[LAK] MgPb6S7 (No. 12), (0 0 1) face, 9.1 Å slab: ionization energy = 4.80 eV
[vdW-DF-C09] V3CrSe8 (No. 166), 2D sheet, thickness of 2 layers: magnetic moment per atom = 0.39 μB per atom
[HLE16] Sc2Ge2O7 (No. 14): calculated band-gap energy = 4.30 eV
[HSE06+D3(BJ)] SnPt3Se8 (P-3m1), neutral Pt vacancy (site 2 of 2), 36-atom cell, from the pure elements (remark: doubtful: it includes the strain energy of another functional's geometry): E_f = 4.28 eV
[r2SCAN] Nb2Co3Cu (Ama2): lattice constant a = 7.838 angstrom, unit cell dimension b = 8.259 angstrom, lattice parameter c = 4.904 angstrom, calculated density = 8.917 g/cm³, avg. NN distance rNN = 2.511 angstrom, minimum interatomic distance = 2.372 angstrom
[PBEsol] Na2CrMoO4 (No. 10), antimony dopant on a molybdenum site (SbMo), substituted fraction x = 1/4 (remark: doubtful: two programs disagree under PBEsol): mean density of states in a window of roughly ±0.4 eV centred on EF = 0.118 states/eV per atom, spin polarization P close to the Fermi level = 31.75 %, total magnetic moment per cell = 15 Bohr magnetons
[r2SCAN+D3(BJ)-ATM] Sr2Pd4P3 (I-4m2), Te substituting for P (4-fold site), 1 in 15: ΔE_sub = 0.53 eV
[PBEsol] Be2Y2SiO7 (P-421m), (100) surface, 10.9 Å film: electron affinity χ = 1.56 eV
[HSE06] Ga8PAs7 (No. 121), germanium dopant on a gallium site (GeGa) (next to 3 As and 1 P), substituted fraction x = 1/16: calculated widest band gap in the vicinity of the Fermi level = 0.884 eV, calculated electronic gap between occupied and empty levels = 0.000 eV
[PBEsol] Pd3AgCu2 (P-3m1): single-crystal elastic constant C33 = 291.0 GPa, single-crystal elastic constant C44 = 51.28 GPa, Poisson's ratio (Voigt–Reuss–Hill average) = 0.338, polycrystalline longitudinal sound velocity = 4.866 km s⁻¹, polycrystalline transverse sound velocity = 2.406 km s⁻¹, Debye temperature from elastic constants = 334.4 K
[LDA] Na2ScAgCl6 (R3): calculated widest band gap in the vicinity of the Fermi level = 2.765 eV, calculated electronic gap between occupied and empty levels = 2.765 eV
[HSEsol] BaO6Br2 (No. 15): calculated minimum direct band gap = 5.958 eV